HfZrO4 in Pc, carbon-aluminum pair (CO–AlHf), polar orthorhombic phase, Hf and Zr in alternate (001) planes, charge 0, spin 1/2, on the O site with 2 Hf and 1 Zr at a mean 2.11 Å, about C1 symmetry, nucleus: Zr with 7 O at 2.09 to 2.26 Å, 3.15 Å from the atom with the most spin by PBEsol on HSE06 geometries -> quadrupolar coupling constant of ⁹¹Zr -37.7 MHz, spin-up minus spin-down electron count in the atom's Voronoi cell 0.012 electrons
monoclinic ZrO2 in P21/c, C on O's site next to Y on Zr's site, charge +2, spin 1/2, on the O site with 3 Zr at a mean 2.09 Å, about C1 symmetry, nucleus: Zr with 7 O at 2.10 to 2.23 Å, 2.93 Å from the atom with the most spin by DD-PBE0 on HSE06 geometries -> quadrupolar coupling constant of ⁹¹Zr 21.5 MHz, spin-up minus spin-down electron count in the atom's Voronoi cell 0.011 electrons
zircon (ZrSiO4), yttrium-nitrogen pair (YZr–NO), charge 0, spin 1, about Cs symmetry, nucleus: Zr with 7 O at 2.06 to 2.30 Å and 1 N at 2.26 Å, 2.26 Å from the atom with the most spin by PBEsol on HSE06 geometries -> quadrupolar coupling constant of ⁹¹Zr -16.9 MHz, spin-up minus spin-down electron count in the atom's Voronoi cell -0.017 electrons